Relaxed structures from a DFT study of a neutral N atom on C's site in H-covered 3C-SiC(001)-2×1

They can include metastable forms and reference structures, such as a clean host or a free molecule. Learned potentials proposed many of the starting structures, and made any amorphous part.

A slab (C111H32NSi112, net moment 1 μB), relaxed in r2SCAN+rVV10 with the first 48 atoms held:
256
Lattice="12.311 0 0 0 12.311 0 0 0 30" pbc="T T F"
H 0.355 1.539 6
H 2.723 1.539 6
H 6.511 1.539 6
H 8.878 1.539 6
H 0.355 4.617 6
H 2.723 4.617 6
H 6.511 4.617 6
H 8.878 4.617 6
H 0.355 7.694 6
H 2.723 7.694 6
H 6.511 7.694 6
H 8.878 7.694 6
H 0.355 10.772 6
H 2.723 10.772 6
H 6.511 10.772 6
H 8.878 10.772 6
C 0.739 1.539 7.01
C 2.339 1.539 7.01
C 6.894 1.539 7.01
C 8.494 1.539 7.01
C 0.739 4.617 7.01
C 2.339 4.617 7.01
C 6.894 4.617 7.01
C 8.494 4.617 7.01
C 0.739 7.694 7.01
C 2.339 7.694 7.01
C 6.894 7.694 7.01
C 8.494 7.694 7.01
C 0.739 10.772 7.01
C 2.339 10.772 7.01
C 6.894 10.772 7.01
C 8.494 10.772 7.01
Si 0 0 7.913
Si 3.078 0 7.913
Si 6.156 0 7.913
Si 9.233 0 7.913
Si 0 3.078 7.913
Si 3.078 3.078 7.913
Si 6.156 3.078 7.913
Si 9.233 3.078 7.913
Si 0 6.156 7.913
Si 3.078 6.156 7.913
Si 6.156 6.156 7.913
Si 9.233 6.156 7.913
Si 0 9.233 7.913
Si 3.078 9.233 7.913
Si 6.156 9.233 7.913
Si 9.233 9.233 7.913
C 4.617 0 8.926
C 10.772 0.001 8.927
C 4.617 3.078 8.926
C 10.772 3.078 8.926
C 4.617 6.155 8.926
C 10.772 6.155 8.926
C 4.617 9.233 8.926
C 10.772 9.233 8.927
C 1.54 0.001 9.147
C 7.694 0 9.146
C 1.54 3.078 9.146
C 7.694 3.078 9.146
C 1.54 6.155 9.146
C 7.694 6.156 9.146
C 1.54 9.233 9.147
C 7.694 9.233 9.146
Si 4.618 1.539 10.096
Si 10.772 1.54 10.098
Si 4.615 4.617 10.094
Si 10.772 4.617 10.096
Si 4.618 7.694 10.096
Si 10.772 7.693 10.098
Si 4.616 10.772 10.097
Si 10.771 10.772 10.097
Si 1.539 1.54 10.156
Si 7.694 1.539 10.154
Si 1.539 4.617 10.154
Si 7.695 4.617 10.152
Si 1.539 7.693 10.156
Si 7.694 7.694 10.154
Si 1.54 10.772 10.155
Si 7.695 10.772 10.155
C 3.111 1.542 11.216
C 6.126 1.54 11.211
C 9.26 1.542 11.216
C 12.281 1.539 11.21
C 3.11 4.617 11.211
C 6.125 4.617 11.211
C 9.261 4.617 11.211
C 12.281 4.617 11.212
C 3.111 7.692 11.216
C 6.126 7.693 11.211
C 9.259 7.692 11.216
C 12.281 7.694 11.21
C 3.108 10.772 11.21
C 6.126 10.772 11.212
C 9.262 10.772 11.21
C 12.281 10.772 11.211
Si 6.134 0.002 12.297
Si 12.29 0.001 12.296
Si 3.098 3.084 12.298
Si 6.134 3.075 12.291
Si 9.256 3.084 12.298
Si 12.29 3.075 12.296
Si 3.098 6.149 12.299
Si 9.256 6.149 12.298
Si 6.134 6.158 12.291
Si 12.29 6.158 12.296
Si 3.098 9.236 12.297
Si 6.134 9.231 12.297
Si 9.255 9.236 12.297
Si 12.29 9.232 12.296
Si 3.098 12.309 12.297
Si 9.255 12.308 12.297
C 1.539 0 13.367
C 4.617 0.001 13.402
C 7.694 0.001 13.369
C 10.772 0 13.401
C 1.54 3.078 13.369
C 4.629 3.084 13.414
C 7.682 3.084 13.381
C 10.771 3.078 13.403
C 4.629 6.149 13.414
C 7.682 6.149 13.381
C 1.54 6.156 13.369
C 10.771 6.156 13.403
C 1.539 9.233 13.368
C 4.617 9.233 13.402
C 7.694 9.232 13.369
C 10.772 9.233 13.401
Si 7.721 4.617 14.448
Si 1.534 1.537 14.464
Si 4.615 1.534 14.475
Si 7.696 1.534 14.464
Si 10.776 1.537 14.475
Si 1.541 4.617 14.46
Si 4.592 4.617 14.461
Si 10.769 4.617 14.47
Si 1.534 7.697 14.464
Si 4.615 7.699 14.475
Si 7.695 7.699 14.465
Si 10.776 7.697 14.475
Si 1.539 10.772 14.464
Si 4.612 10.772 14.476
Si 7.698 10.772 14.465
Si 10.771 10.772 14.475
C 3.08 1.539 15.558
C 9.236 1.539 15.558
C 12.308 1.538 15.559
C 6.153 1.555 15.555
C 3.095 4.617 15.564
N 6.15 4.616 15.558
C 9.22 4.617 15.562
C 12.308 4.617 15.559
C 3.08 7.695 15.558
C 6.153 7.678 15.555
C 9.236 7.695 15.558
C 12.308 7.695 15.559
C 3.079 10.772 15.559
C 6.152 10.772 15.557
C 9.236 10.772 15.559
C 12.308 10.772 15.558
Si 6.143 0.003 16.648
Si 12.299 0.001 16.645
Si 3.083 3.076 16.644
Si 9.248 3.076 16.644
Si 12.299 3.074 16.643
Si 3.083 6.158 16.644
Si 9.248 6.157 16.644
Si 12.299 6.159 16.643
Si 3.086 9.237 16.645
Si 6.143 9.231 16.648
Si 9.247 9.237 16.645
Si 12.299 9.233 16.645
Si 3.086 12.307 16.645
Si 9.246 12.307 16.645
Si 6.142 3.054 16.657
Si 6.142 6.179 16.657
C 1.538 0 17.707
C 7.694 0.001 17.704
C 1.539 3.078 17.705
C 4.622 3.09 17.745
C 7.686 3.091 17.692
C 4.622 6.143 17.745
C 7.686 6.143 17.692
C 1.539 6.155 17.705
C 1.538 9.233 17.707
C 7.694 9.232 17.705
C 4.616 0.001 17.757
C 10.772 0 17.76
C 10.771 3.079 17.758
C 10.771 6.155 17.758
C 4.616 9.232 17.757
C 10.772 9.234 17.76
Si 1.535 1.538 18.771
Si 7.686 1.539 18.767
Si 1.54 4.617 18.771
Si 7.696 4.617 18.777
Si 1.535 7.695 18.771
Si 7.686 7.694 18.768
Si 1.541 10.772 18.773
Si 7.697 10.772 18.772
Si 4.621 1.538 18.863
Si 10.773 1.539 18.864
Si 4.615 4.617 18.871
Si 10.771 4.617 18.865
Si 4.621 7.696 18.863
Si 10.773 7.695 18.864
Si 4.615 10.772 18.866
Si 10.772 10.772 18.867
C 0.018 1.54 19.911
C 3.06 1.543 19.901
C 6.174 1.542 19.908
C 9.208 1.544 19.899
C 0.02 4.617 19.907
C 3.059 4.617 19.908
C 6.175 4.617 19.908
C 9.212 4.617 19.908
C 0.018 7.693 19.911
C 3.06 7.69 19.901
C 6.174 7.691 19.909
C 9.208 7.69 19.899
C 0.021 10.772 19.91
C 3.06 10.772 19.909
C 6.175 10.772 19.907
C 9.213 10.772 19.91
Si 0.351 0.001 20.946
Si 2.733 0.003 20.942
Si 6.503 0.001 20.943
Si 8.883 0.003 20.94
Si 0.349 3.079 20.945
Si 2.73 3.078 20.944
Si 6.503 3.078 20.948
Si 8.884 3.078 20.944
Si 0.349 6.155 20.945
Si 2.73 6.156 20.944
Si 6.503 6.156 20.948
Si 8.884 6.156 20.944
Si 0.351 9.232 20.945
Si 2.733 9.231 20.942
Si 6.503 9.233 20.943
Si 8.883 9.23 20.94
H 3.448 0.009 22.244
H 5.791 0.003 22.246
H 9.6 0.016 22.241
H 3.446 3.076 22.246
H 5.788 3.081 22.249
H 9.602 3.075 22.244
H 3.446 6.157 22.246
H 5.788 6.153 22.25
H 9.602 6.159 22.244
H 3.448 9.225 22.243
H 5.791 9.231 22.247
H 9.6 9.218 22.241
H 11.955 0.001 22.252
H 11.951 3.082 22.251
H 11.95 6.151 22.25
H 11.954 9.233 22.252

A slab (C111H32NSi112, net moment 1 μB), relaxed in r2SCAN+rVV10 with the first 48 atoms held:
256
Lattice="12.311 0 0 0 12.311 0 0 0 30" pbc="T T F"
H 0.355 1.539 6
H 2.723 1.539 6
H 6.511 1.539 6
H 8.878 1.539 6
H 0.355 4.617 6
H 2.723 4.617 6
H 6.511 4.617 6
H 8.878 4.617 6
H 0.355 7.694 6
H 2.723 7.694 6
H 6.511 7.694 6
H 8.878 7.694 6
H 0.355 10.772 6
H 2.723 10.772 6
H 6.511 10.772 6
H 8.878 10.772 6
C 0.739 1.539 7.01
C 2.339 1.539 7.01
C 6.894 1.539 7.01
C 8.494 1.539 7.01
C 0.739 4.617 7.01
C 2.339 4.617 7.01
C 6.894 4.617 7.01
C 8.494 4.617 7.01
C 0.739 7.694 7.01
C 2.339 7.694 7.01
C 6.894 7.694 7.01
C 8.494 7.694 7.01
C 0.739 10.772 7.01
C 2.339 10.772 7.01
C 6.894 10.772 7.01
C 8.494 10.772 7.01
Si 0 0 7.913
Si 3.078 0 7.913
Si 6.156 0 7.913
Si 9.233 0 7.913
Si 0 3.078 7.913
Si 3.078 3.078 7.913
Si 6.156 3.078 7.913
Si 9.233 3.078 7.913
Si 0 6.156 7.913
Si 3.078 6.156 7.913
Si 6.156 6.156 7.913
Si 9.233 6.156 7.913
Si 0 9.233 7.913
Si 3.078 9.233 7.913
Si 6.156 9.233 7.913
Si 9.233 9.233 7.913
C 4.617 0 8.928
C 10.772 0 8.928
C 4.619 3.081 8.932
C 10.77 3.081 8.932
C 4.618 6.156 8.931
C 10.771 6.156 8.931
C 4.619 9.23 8.932
C 10.77 9.23 8.932
C 1.539 0 9.147
C 7.694 0 9.148
C 1.539 3.078 9.145
C 7.694 3.078 9.146
C 1.539 6.156 9.149
C 7.694 6.156 9.148
C 1.539 9.233 9.145
C 7.694 9.233 9.146
Si 4.615 1.537 10.101
Si 10.773 1.537 10.101
Si 4.616 4.624 10.105
Si 10.773 4.624 10.105
Si 4.616 7.687 10.105
Si 10.773 7.687 10.105
Si 4.615 10.774 10.101
Si 10.773 10.774 10.101
Si 1.539 1.54 10.156
Si 7.694 1.54 10.157
Si 1.539 4.615 10.156
Si 7.694 4.614 10.152
Si 1.539 7.696 10.156
Si 7.694 7.697 10.152
Si 1.539 10.771 10.156
Si 7.694 10.771 10.157
C 3.106 1.539 11.213
C 6.127 1.54 11.214
C 9.261 1.54 11.214
C 12.282 1.539 11.213
C 3.108 4.615 11.215
C 6.139 4.621 11.226
C 9.249 4.621 11.226
C 12.281 4.615 11.215
C 3.108 7.696 11.215
C 6.139 7.69 11.226
C 9.249 7.69 11.226
C 12.281 7.696 11.215
C 3.106 10.772 11.213
C 6.127 10.771 11.214
C 9.261 10.771 11.214
C 12.282 10.772 11.213
Si 3.099 0 12.297
Si 6.132 0 12.297
Si 9.257 0 12.297
Si 12.29 0 12.297
Si 3.094 3.075 12.297
Si 6.133 3.073 12.298
Si 9.256 3.073 12.298
Si 12.294 3.075 12.297
Si 3.101 6.156 12.292
Si 6.112 6.156 12.281
Si 9.277 6.156 12.281
Si 12.288 6.156 12.292
Si 3.094 9.236 12.297
Si 6.133 9.238 12.298
Si 9.256 9.238 12.298
Si 12.294 9.236 12.297
C 1.539 0 13.372
C 4.616 0 13.403
C 7.694 0 13.37
C 10.772 0 13.403
C 1.539 3.077 13.373
C 4.617 3.078 13.404
C 7.694 3.095 13.37
C 10.772 3.078 13.404
C 1.539 6.156 13.373
C 4.633 6.156 13.407
N 7.694 6.155 13.375
C 10.755 6.156 13.407
C 1.539 9.234 13.373
C 4.617 9.233 13.404
C 7.694 9.216 13.37
C 10.772 9.233 13.404
Si 1.539 1.539 14.471
Si 4.614 1.536 14.48
Si 7.694 1.542 14.476
Si 10.774 1.536 14.48
Si 1.539 4.613 14.47
Si 4.612 4.614 14.48
Si 7.694 4.594 14.488
Si 10.776 4.614 14.48
Si 1.539 7.698 14.47
Si 4.612 7.697 14.48
Si 7.694 7.718 14.488
Si 10.776 7.697 14.48
Si 1.539 10.772 14.471
Si 4.614 10.776 14.48
Si 7.694 10.769 14.476
Si 10.774 10.776 14.48
C 3.081 1.539 15.564
C 6.153 1.54 15.562
C 9.236 1.54 15.562
C 12.308 1.539 15.564
C 3.082 4.618 15.562
C 6.159 4.628 15.551
C 9.23 4.628 15.551
C 12.307 4.618 15.562
C 3.082 7.694 15.562
C 6.159 7.683 15.551
C 9.23 7.683 15.551
C 12.307 7.694 15.562
C 3.081 10.772 15.564
C 6.153 10.771 15.562
C 9.236 10.771 15.562
C 12.308 10.772 15.564
Si 3.09 0 16.65
Si 12.298 0 16.65
Si 3.088 3.077 16.648
Si 6.149 3.077 16.647
Si 9.24 3.077 16.647
Si 12.301 3.077 16.648
Si 3.091 6.156 16.649
Si 12.298 6.156 16.649
Si 3.088 9.234 16.648
Si 6.149 9.235 16.647
Si 9.24 9.235 16.647
Si 12.301 9.234 16.648
Si 6.142 0 16.65
Si 9.246 0 16.65
Si 6.142 6.156 16.655
Si 9.247 6.156 16.655
C 1.539 0 17.712
C 7.694 0 17.712
C 1.539 3.079 17.712
C 7.694 3.08 17.712
C 1.539 6.156 17.711
C 7.694 6.156 17.714
C 1.539 9.232 17.712
C 7.694 9.231 17.712
C 4.617 0 17.766
C 10.771 0 17.766
C 4.619 3.082 17.761
C 10.769 3.082 17.761
C 4.618 6.156 17.766
C 10.771 6.156 17.766
C 4.619 9.23 17.761
C 10.769 9.23 17.761
Si 1.539 1.54 18.778
Si 7.694 1.539 18.78
Si 1.539 4.617 18.779
Si 7.694 4.616 18.784
Si 1.539 7.695 18.779
Si 7.694 7.695 18.784
Si 1.539 10.771 18.778
Si 7.694 10.772 18.78
Si 4.618 1.539 18.873
Si 10.771 1.539 18.873
Si 4.617 4.617 18.876
Si 10.771 4.617 18.876
Si 4.617 7.694 18.876
Si 10.771 7.694 18.876
Si 4.618 10.772 18.873
Si 10.771 10.772 18.873
C 0.019 1.54 19.914
C 3.059 1.54 19.914
C 6.176 1.54 19.916
C 9.213 1.54 19.916
C 0.02 4.617 19.915
C 3.058 4.617 19.915
C 6.175 4.617 19.918
C 9.213 4.617 19.918
C 0.02 7.694 19.915
C 3.058 7.694 19.915
C 6.175 7.694 19.918
C 9.213 7.694 19.918
C 0.019 10.771 19.914
C 3.059 10.771 19.914
C 6.176 10.771 19.916
C 9.213 10.771 19.916
Si 0.348 0 20.95
Si 2.73 0 20.95
Si 6.504 0 20.952
Si 8.885 0 20.952
Si 0.348 3.078 20.953
Si 2.729 3.078 20.953
Si 6.504 3.077 20.955
Si 8.885 3.077 20.955
Si 0.348 6.156 20.953
Si 2.73 6.156 20.953
Si 6.504 6.156 20.956
Si 8.885 6.156 20.956
Si 0.348 9.233 20.953
Si 2.729 9.233 20.953
Si 6.504 9.234 20.955
Si 8.885 9.234 20.955
H 3.441 0 22.254
H 5.791 0 22.256
H 9.598 0 22.255
H 11.948 0 22.254
H 3.443 3.078 22.255
H 5.789 3.076 22.257
H 9.6 3.077 22.257
H 11.945 3.078 22.255
H 3.442 6.156 22.256
H 5.791 6.156 22.259
H 9.598 6.156 22.259
H 11.947 6.156 22.256
H 3.444 9.233 22.255
H 5.789 9.235 22.257
H 9.6 9.235 22.257
H 11.945 9.233 22.255

A slab (C111H32NSi112, net moment 1 μB), relaxed in r2SCAN+rVV10 with the first 48 atoms held:
256
Lattice="12.311 0 0 0 12.311 0 0 0 30" pbc="T T F"
H 0.355 1.539 6
H 2.723 1.539 6
H 6.511 1.539 6
H 8.878 1.539 6
H 0.355 4.617 6
H 2.723 4.617 6
H 6.511 4.617 6
H 8.878 4.617 6
H 0.355 7.694 6
H 2.723 7.694 6
H 6.511 7.694 6
H 8.878 7.694 6
H 0.355 10.772 6
H 2.723 10.772 6
H 6.511 10.772 6
H 8.878 10.772 6
C 0.739 1.539 7.01
C 2.339 1.539 7.01
C 6.894 1.539 7.01
C 8.494 1.539 7.01
C 0.739 4.617 7.01
C 2.339 4.617 7.01
C 6.894 4.617 7.01
C 8.494 4.617 7.01
C 0.739 7.694 7.01
C 2.339 7.694 7.01
C 6.894 7.694 7.01
C 8.494 7.694 7.01
C 0.739 10.772 7.01
C 2.339 10.772 7.01
C 6.894 10.772 7.01
C 8.494 10.772 7.01
Si 0 0 7.913
Si 3.078 0 7.913
Si 6.156 0 7.913
Si 9.233 0 7.913
Si 0 3.078 7.913
Si 3.078 3.078 7.913
Si 6.156 3.078 7.913
Si 9.233 3.078 7.913
Si 0 6.156 7.913
Si 3.078 6.156 7.913
Si 6.156 6.156 7.913
Si 9.233 6.156 7.913
Si 0 9.233 7.913
Si 3.078 9.233 7.913
Si 6.156 9.233 7.913
Si 9.233 9.233 7.913
C 4.617 0 8.928
C 10.772 0 8.926
C 4.617 3.079 8.93
C 10.772 3.078 8.928
C 4.617 6.156 8.93
C 10.772 6.156 8.927
C 4.617 9.232 8.93
C 10.772 9.233 8.928
C 1.54 0 9.144
C 7.693 0 9.144
C 1.542 6.156 9.146
C 7.691 6.156 9.146
C 1.544 3.08 9.151
C 7.689 3.08 9.151
C 1.544 9.231 9.151
C 7.689 9.231 9.151
Si 4.617 1.542 10.101
Si 10.772 1.541 10.1
Si 4.617 4.613 10.096
Si 10.772 4.613 10.1
Si 4.617 7.698 10.096
Si 10.772 7.698 10.099
Si 4.617 10.769 10.101
Si 10.772 10.77 10.1
Si 1.538 1.536 10.157
Si 7.695 1.536 10.157
Si 1.536 4.621 10.158
Si 7.697 4.621 10.158
Si 1.536 7.69 10.158
Si 7.697 7.69 10.158
Si 1.538 10.775 10.157
Si 7.695 10.775 10.157
C 3.107 1.539 11.213
C 6.126 1.539 11.213
C 9.262 1.538 11.211
C 12.282 1.538 11.211
C 3.117 4.623 11.225
C 6.116 4.623 11.225
C 9.261 4.617 11.213
C 12.283 4.617 11.213
C 3.117 7.688 11.225
C 6.116 7.688 11.225
C 9.261 7.694 11.213
C 12.283 7.694 11.213
C 3.107 10.772 11.213
C 6.126 10.773 11.213
C 9.262 10.773 11.211
C 12.282 10.773 11.211
Si 3.094 0 12.297
Si 6.139 0 12.297
Si 9.253 0 12.296
Si 12.291 0 12.296
Si 3.095 3.073 12.295
Si 6.138 3.073 12.295
Si 9.258 3.075 12.295
Si 12.287 3.075 12.295
Si 3.073 6.156 12.28
Si 6.16 6.156 12.28
Si 9.251 6.156 12.292
Si 12.293 6.156 12.292
Si 3.095 9.238 12.295
Si 6.138 9.238 12.295
Si 9.258 9.236 12.295
Si 12.287 9.236 12.295
C 1.538 0 13.371
C 4.617 0 13.401
C 7.695 0 13.371
C 10.772 0 13.402
C 1.539 3.078 13.37
C 4.617 3.094 13.396
C 7.695 3.078 13.37
C 10.772 3.077 13.401
C 1.555 6.155 13.376
N 4.617 6.156 13.4
C 7.678 6.155 13.376
C 10.772 6.156 13.403
C 1.539 9.233 13.37
C 4.617 9.217 13.396
C 7.695 9.233 13.37
C 10.772 9.234 13.401
Si 1.536 1.535 14.469
Si 4.617 1.542 14.481
Si 7.697 1.535 14.469
Si 10.772 1.54 14.478
Si 1.534 4.614 14.469
Si 4.617 4.594 14.49
Si 7.699 4.614 14.469
Si 10.772 4.613 14.477
Si 1.534 7.696 14.469
Si 4.617 7.717 14.49
Si 7.699 7.696 14.469
Si 10.772 7.698 14.477
Si 1.536 10.776 14.469
Si 4.617 10.769 14.481
Si 7.697 10.776 14.469
Si 10.772 10.771 14.478
C 3.087 4.629 15.546
C 6.146 4.629 15.546
C 3.087 7.682 15.546
C 6.146 7.682 15.546
C 3.081 1.541 15.558
C 6.152 1.541 15.558
C 9.236 1.539 15.561
C 12.308 1.539 15.561
C 9.235 4.617 15.56
C 12.309 4.617 15.56
C 9.235 7.694 15.56
C 12.309 7.694 15.56
C 3.081 10.77 15.558
C 6.152 10.77 15.558
C 9.236 10.772 15.561
C 12.308 10.772 15.561
Si 3.088 0 16.646
Si 6.145 0 16.646
Si 9.244 0 16.646
Si 12.301 0 16.646
Si 3.095 3.077 16.644
Si 6.138 3.077 16.644
Si 9.247 3.077 16.646
Si 12.297 3.077 16.646
Si 9.243 6.155 16.646
Si 12.301 6.156 16.646
Si 3.095 9.234 16.644
Si 6.138 9.234 16.644
Si 9.247 9.234 16.646
Si 12.297 9.234 16.646
Si 3.088 6.155 16.652
Si 6.145 6.155 16.652
C 1.54 0 17.709
C 7.693 0 17.709
C 1.542 3.082 17.704
C 7.691 3.082 17.704
C 1.54 6.156 17.709
C 7.693 6.155 17.709
C 1.542 9.229 17.704
C 7.691 9.229 17.704
C 4.617 0 17.76
C 10.772 0 17.761
C 4.617 3.081 17.762
C 10.772 3.079 17.763
C 4.617 6.156 17.762
C 10.772 6.156 17.761
C 4.617 9.23 17.762
C 10.772 9.232 17.763
Si 1.541 1.539 18.774
Si 7.693 1.539 18.774
Si 1.54 4.617 18.777
Si 7.693 4.617 18.778
Si 1.54 7.694 18.778
Si 7.693 7.694 18.778
Si 1.541 10.772 18.774
Si 7.693 10.772 18.774
Si 4.617 1.539 18.871
Si 10.772 1.539 18.869
Si 4.617 4.616 18.875
Si 10.772 4.616 18.871
Si 4.617 7.695 18.875
Si 10.772 7.695 18.871
Si 4.617 10.772 18.871
Si 10.772 10.772 18.869
C 0.021 1.54 19.91
C 3.058 1.54 19.912
C 6.175 1.54 19.912
C 9.212 1.54 19.91
C 0.021 4.617 19.912
C 3.058 4.617 19.914
C 6.175 4.617 19.914
C 9.213 4.617 19.912
C 0.021 7.694 19.912
C 3.058 7.694 19.914
C 6.175 7.694 19.914
C 9.213 7.694 19.912
C 0.021 10.771 19.91
C 3.058 10.771 19.912
C 6.175 10.771 19.912
C 9.212 10.771 19.91
Si 0.349 0 20.946
Si 2.73 0 20.948
Si 6.504 0 20.948
Si 8.884 0 20.946
Si 0.348 3.078 20.949
Si 8.885 3.078 20.949
Si 0.348 9.233 20.949
Si 8.885 9.233 20.949
Si 2.729 3.077 20.951
Si 6.504 3.077 20.951
Si 0.348 6.155 20.95
Si 2.729 6.156 20.952
Si 6.504 6.156 20.952
Si 8.885 6.155 20.95
Si 2.73 9.234 20.951
Si 6.504 9.234 20.951
H 9.599 0 22.248
H 11.945 0 22.248
H 3.444 0 22.251
H 5.79 0 22.251
H 3.442 3.077 22.254
H 5.791 3.077 22.254
H 9.598 3.077 22.252
H 11.946 3.077 22.252
H 3.444 6.156 22.254
H 5.79 6.155 22.255
H 9.6 6.155 22.252
H 11.944 6.155 22.252
H 3.443 9.234 22.254
H 5.791 9.234 22.254
H 9.598 9.234 22.252
H 11.946 9.234 22.252
